Computed values

formula	case	method	remark	energy above the polar Pca2_1 film [meV per formula unit]
magnesium-doped Hf0.5Zr0.5O2, monoclinic P21/c polymorph, 6.25% cation-site substitution, 3.12% of O sites vacant as compensation	polar-phase (111) in-plane lattice, ε∥ = +2%, this phase in its lowest-energy epitaxial orientation, single quasirandom Hf15Zr15Mg2O62 supercell	r²SCAN	not checked against measurements	-2.1
vacancy-compensated N-doped ZrO2 (monoclinic, P21/c) with 3.12% N on anion sites and 1.56% vacancies on O sites	in-plane lattice fixed to that of the (111)-oriented polar phase under 0% biaxial strain, own lowest-energy orientation, Zr32O61N2 supercell	r2SCAN+rVV10	not checked against measurements; the monoclinic phase is strongly distorted	42.5
Sn-doped orthorhombic Pbcn HfO2 with 6.25% of cation sites doped	polar-phase (111) in-plane lattice, ε∥ = +2%, this phase in its lowest-energy epitaxial orientation, single quasirandom Hf30Sn2O64 supercell	GGA-PBEsol	not checked against measurements	34.4
HfO2:Sc (Pca2₁, 6.25% cation-site substitution, 1.56% of O sites vacant for charge balance)	polar-phase (001) in-plane lattice, ε∥ = -1%, this phase in its lowest-energy epitaxial orientation, single quasirandom Hf30Sc2O63 supercell	GGA-PBEsol	not checked against measurements	0.0
Pca2₁ ZrO2 with an uncompensated oxygen-vacancy concentration of 1.56% of the O sublattice	in-plane lattice fixed to that of the (001)-oriented polar phase under +2% biaxial strain, own lowest-energy orientation, Zr32O63 supercell	DFT-LDA	not checked against measurements	-6.6
polar o-ZrO2 co-doped on the cation sublattice with La (6.25%) and Ta (6.25%)	polar-phase (001) in-plane lattice, ε∥ = 0%, this phase in its lowest-energy epitaxial orientation, single quasirandom Zr28La2Ta2O64 supercell	DFT-LDA	not checked against measurements	0.0
HfO2:Al (Pca2₁, 12.5% cation-site substitution, 3.12% of O sites vacant for charge balance)	polar-phase (001) in-plane lattice, ε∥ = 0%, this phase in its lowest-energy epitaxial orientation, single quasirandom Hf28Al4O62 supercell	GGA-PBEsol	not checked against measurements; a more distorted form of the stress-free polar phase is lower	0.0
polar orthorhombic (Pca21) HfO2 with Ca on 6.25% of the cation sites and compensating vacancies on 3.12% of the O sites	clamped to the polar phase's (111) plane at +2% biaxial strain, in its own lowest orientation, one quasi-random Hf30Ca2O62 cell	DFT-LDA	not checked against measurements	0.0
polar orthorhombic (Pca21) Hf0.5Zr0.5O2 with Sr on 3.12% of the cation sites and compensating vacancies on 1.56% of the O sites	clamped to the polar phase's (001) plane at 0% biaxial strain, in its own lowest orientation, one quasi-random Zr16Hf15SrO63 cell	GGA-PBEsol	not checked against measurements	0.0
HfO2:Ce (Pca2₁, Ce on 12.5% of cation sites)	polar-phase (001) in-plane lattice, ε∥ = 0%, this phase in its lowest-energy epitaxial orientation, single quasirandom Hf28Ce4O64 supercell	r2SCAN+rVV10	not checked against measurements	0.0
Hf0.5Zr0.5O2:Ce (Pca2₁, Ce on 6.25% of cation sites)	polar-phase (001) in-plane lattice, ε∥ = +3%, this phase in its lowest-energy epitaxial orientation, single quasirandom Hf15Zr15Ce2O64 supercell	r²SCAN	not checked against measurements	-21.3
antipolar o-Hf0.5Zr0.5O2 (Pbca)	polar-phase (101) in-plane lattice, ε∥ = +3%, this phase in its lowest-energy epitaxial orientation, single quasirandom Hf16Zr16O64 supercell	GGA-PBEsol	not checked against measurements	-5.1
antipolar orthorhombic Pbca ZrO2 with an erbium cation fraction of 6.25% and a compensating oxygen-vacancy concentration of 1.56% of O sites	polar-phase (001) in-plane lattice, ε∥ = 0%, this phase in its lowest-energy epitaxial orientation, single quasirandom Zr30Er2O63 supercell	GGA-PBEsol	not checked against measurements	-5.5
antipolar orthorhombic Pbca ZrO2 with a magnesium cation fraction of 6.25% and a compensating oxygen-vacancy concentration of 3.12% of O sites	polar-phase (001) in-plane lattice, ε∥ = +2%, this phase in its lowest-energy epitaxial orientation, single quasirandom Zr30Mg2O62 supercell	GGA-PBEsol	not checked against measurements	-15.6
HfO2:In (Pca2₁, 6.25% cation-site substitution, 1.56% of O sites vacant for charge balance)	polar-phase (001) in-plane lattice, ε∥ = -2%, this phase in its lowest-energy epitaxial orientation, single quasirandom Hf30In2O63 supercell	DFT-LDA	not checked against measurements	-25.8
antipolar orthorhombic (Pbca) ZrO2 co-doped with 6.25 cat.% La and 6.25 cat.% Nb	polar-phase (001) in-plane lattice, ε∥ = +2%, this phase in its lowest-energy epitaxial orientation, single quasirandom Zr28La2Nb2O64 supercell	r2SCAN+rVV10	not checked against measurements	-12.0
monoclinic (P21/c) HfO2 with uncompensated vacancies on 1.56% of the O sites	clamped to the polar phase's (001) plane at 0% biaxial strain, in its own lowest orientation, Hf32O63 cell	r²SCAN	not checked against measurements	-48.3
polar orthorhombic (Pca21) HfO2 with N on 3.12% of the anion sites and compensating vacancies on 1.56% of the O sites	clamped to the polar phase's (111) plane at 0% biaxial strain, in its own lowest orientation, Hf32O61N2 cell	HSE06 on r2SCAN+rVV10 geometries	not checked against measurements	0.0
strontium-doped HfO2, monoclinic P21/c polymorph, 6.25% cation-site substitution, 3.12% of O sites vacant as compensation	polar-phase (001) in-plane lattice, ε∥ = -2%, this phase in its lowest-energy epitaxial orientation, single quasirandom Hf30Sr2O62 supercell	GGA-PBEsol	not checked against measurements	-6.0
gadolinium-doped HfO2, monoclinic P21/c polymorph, 6.25% cation-site substitution, 1.56% of O sites vacant as compensation	polar-phase (001) in-plane lattice, ε∥ = -1%, this phase in its lowest-energy epitaxial orientation, single quasirandom Hf30Gd2O63 supercell	GGA-PBEsol	not checked against measurements	-32.8
tetragonal (P42/nmc) ZrO2 with Nd on 6.25% of the cation sites and compensating vacancies on 1.56% of the O sites	clamped to the polar phase's (001) plane at +2% biaxial strain, in its own lowest orientation, one quasi-random Zr30Nd2O63 cell	r²SCAN	the same calculation in r2SCAN+rVV10 missed its lab check; the tetragonal cell is distorted, and is tetragonal only on average	-2.4
antipolar orthorhombic Pbca Hf0.5Zr0.5O2 with a beryllium cation fraction of 3.12% and a compensating oxygen-vacancy concentration of 1.56% of O sites	polar-phase (001) in-plane lattice, ε∥ = 0%, this phase in its lowest-energy epitaxial orientation, single quasirandom Zr16Hf15BeO63 supercell	HSE06 on r2SCAN+rVV10 geometries	not checked against measurements	3.1
antipolar o-ZrO2 (Pbca)	pinned to the (011) surface mesh of the polar phase at -2% biaxial strain, own lowest-energy film orientation	r2SCAN+rVV10	not checked against measurements	-18.2
lutetium-doped HfO2, monoclinic P21/c polymorph, 6.25% cation-site substitution, 1.56% of O sites vacant as compensation	polar-phase (111) in-plane lattice, ε∥ = -2%, this phase in its lowest-energy epitaxial orientation, single quasirandom Hf30Lu2O63 supercell	r2SCAN+rVV10	not checked against measurements; the monoclinic phase is strongly distorted	14.9
polar o-Hf0.5Zr0.5O2 co-doped on the cation sublattice with La (6.25%) and Ta (6.25%)	polar-phase (001) in-plane lattice, ε∥ = -2%, this phase in its lowest-energy epitaxial orientation, single quasirandom Hf14Zr14La2Ta2O64 supercell	DFT-LDA	not checked against measurements	-23.0
antipolar orthorhombic Pbca HfO2 with an yttrium cation fraction of 12.5% and a compensating oxygen-vacancy concentration of 3.12% of O sites	polar-phase (111) in-plane lattice, ε∥ = -2%, this phase in its lowest-energy epitaxial orientation, single quasirandom Hf28Y4O62 supercell	HSE06 on r2SCAN+rVV10 geometries	not checked against measurements	5.7
monoclinic (P21/c) HfO2 with Y on 6.25% of the cation sites and compensating vacancies on 1.56% of the O sites	clamped to the polar phase's (001) plane at -1% biaxial strain, in its own lowest orientation, one quasi-random Hf30Y2O63 cell	r²SCAN	not checked against measurements	-38.7
monoclinic (P21/c) Hf0.5Zr0.5O2 with Gd on 6.25% of the cation sites and compensating vacancies on 1.56% of the O sites	clamped to the polar phase's (001) plane at +2% biaxial strain, in its own lowest orientation, one quasi-random Hf15Zr15Gd2O63 cell	r²SCAN	not checked against measurements	-74.2
HfO2:Ti (Pca2₁, Ti on 6.25% of cation sites)	polar-phase (001) in-plane lattice, ε∥ = 0%, this phase in its lowest-energy epitaxial orientation, single quasirandom Hf30Ti2O64 supercell	HSE06 on r2SCAN+rVV10 geometries	not checked against measurements	0.0
antipolar orthorhombic Pbca Hf0.5Zr0.5O2 with 3.12% uncompensated O vacancies on the O sites	polar-phase (001) in-plane lattice, ε∥ = -2%, this phase in its lowest-energy epitaxial orientation, single quasirandom Hf16Zr16O62 supercell	r²SCAN	not checked against measurements	-41.4
antipolar orthorhombic Pbca ZrO2 with an aluminum cation fraction of 12.5% and a compensating oxygen-vacancy concentration of 3.12% of O sites	polar-phase (111) in-plane lattice, ε∥ = +2%, this phase in its lowest-energy epitaxial orientation, single quasirandom Zr28Al4O62 supercell	r2SCAN+rVV10	not checked against measurements; the polar phase is strongly distorted; the antipolar phase is strongly distorted	33.0
tetragonal Hf0.5Zr0.5O2:Ce (P42/nmc, Ce at 12.5% of cations)	polar-phase (111) in-plane lattice, ε∥ = +2%, this phase in its lowest-energy epitaxial orientation, single quasirandom Hf14Zr14Ce4O64 supercell	r²SCAN	the same calculation in r2SCAN+rVV10 missed its lab check; the tetragonal cell is distorted, and is tetragonal only on average	10.1